Computed values

LDA run on CsSrP in P4/nmm finished: orientationally averaged effective hole mass (harmonic average) = 0.995 m_0, Hill shear modulus = 9.68 GPa, polycrystalline Young's modulus (Hill) = 25.59 GPa, C11 = 42.82 GPa, C12 = 9.58 GPa
GFN1-xTB (tight binding) run on B3N2As in C222 finished: orientationally averaged effective hole mass (harmonic average) = 0.498 m_0, Hill shear modulus = 200.5 GPa, polycrystalline Young's modulus (Hill) = 478.4 GPa, Poisson's ratio (Voigt–Reuss–Hill average) = 0.193, Vickers hardness (empirical model) = 30.28 GPa
BLYP run on Zn2K3CsSe4 in Cm (remark: doubtful) finished: orientationally averaged effective hole mass (harmonic average) = 1.593 m_0
r2SCAN run on CuFr5O2Po in P4/mmm (remark: doubtful) finished: orientationally averaged effective hole mass (harmonic average) = 2.282 m_0
r2SCAN run on Pb5SSe2Te2 in I4mm finished: orientationally averaged effective hole mass (harmonic average) = 0.228 m_0
r2SCAN run on KRhO2 in P-3m1 finished: orientationally averaged effective hole mass (harmonic average) = 3.532 m_0
PBEsol run on SrLaNaSSe2 in Cmcm finished: orientationally averaged effective hole mass (harmonic average) = 0.849 m_0, Hill shear modulus = 17.00 GPa, polycrystalline Young's modulus (Hill) = 44.92 GPa, Poisson's ratio (Voigt–Reuss–Hill average) = 0.321, longitudinal wave velocity of the polycrystalline aggregate = 3.747 km s⁻¹
LAK run on KNaSn2Br6 in R3 finished: orientationally averaged effective hole mass (harmonic average) = 0.629 m_0
r2SCAN run on Ba2GeTe4 in P2_1/m finished: orientationally averaged effective hole mass (harmonic average) = 0.359 m_0
r2SCAN run on Zn2HgCd3Te6 in P3m1 finished: orientationally averaged effective hole mass (harmonic average) = 0.193 m_0
LDA run on Cd4PbSe5 in Imm2 finished: orientationally averaged effective hole mass (harmonic average) = 2.129 m_0
HLE17 run on Cu2NaPSe4 in I-42m (remark: doubtful) finished: orientationally averaged effective hole mass (harmonic average) = 1.112 m_0
PBEsol run on BaH2CdO2Cl2 in P3m1 finished: orientationally averaged effective hole mass (harmonic average) = 2.520 m_0, Hill shear modulus = 7.34 GPa, polycrystalline Young's modulus (Hill) = 20.80 GPa, C11 = 54.41 GPa, C12 = 44.15 GPa
r2SCAN run on LuNaTe2 in R-3m finished: orientationally averaged effective hole mass (harmonic average) = 0.327 m_0
r2SCAN+D3(BJ) run on InSeS in P2_1/c finished: orientationally averaged effective hole mass (harmonic average) = 0.973 m_0
r2SCAN run on ScYRb2SeS3 in Pm finished: orientationally averaged effective hole mass (harmonic average) = 0.539 m_0, maximum phonon frequency at Γ (simulation cell) = 290.3 cm⁻¹, energy of mixing ΔE_mix (reference states: Rb2YScSe4 and Rb2YScS4, both in space group P2/m) = 1.611 meV per atom
MS1 run on Cd2SrBr5Cl in Cm (remark: doubtful) finished: orientationally averaged effective hole mass (harmonic average) = 2.627 m_0
PBEsol run on Ga3PAsSb in C222_1 finished: orientationally averaged effective hole mass (harmonic average) = 0.098 m_0, Hill shear modulus = 41.30 GPa, polycrystalline Young's modulus (Hill) = 102.7 GPa, Poisson's ratio (Voigt–Reuss–Hill average) = 0.243, Vickers hardness (empirical model) = 6.237 GPa
r2SCAN run on CsYO2 in R-3m (remark: doubtful) finished: orientationally averaged effective hole mass (harmonic average) = 1.208 m_0
PBEsol run on Zn2Cd2MgSe5 in I-4m2 finished: orientationally averaged effective hole mass (harmonic average) = 0.251 m_0, Hill shear modulus = 19.11 GPa, polycrystalline Young's modulus (Hill) = 51.43 GPa, C11 = 86.74 GPa, C12 = 30.82 GPa
AM05 run on CaHfGeO5 in C2/c (remark: doubtful) finished: orientationally averaged effective hole mass (harmonic average) = 0.892 m_0
LDA run on Na2ZnO2 in I4/mmm (remark: doubtful) finished: orientationally averaged effective hole mass (harmonic average) = 1.798 m_0
r2SCAN-L run on PbSnAlLiO6 in R3 (remark: doubtful) finished: orientationally averaged effective hole mass (harmonic average) = 2.249 m_0
PBEsol run on CdCsP in P4/nmm finished: orientationally averaged effective hole mass (harmonic average) = 0.468 m_0, Hill shear modulus = 16.27 GPa, polycrystalline Young's modulus (Hill) = 39.50 GPa, C11 = 63.40 GPa, C12 = 11.73 GPa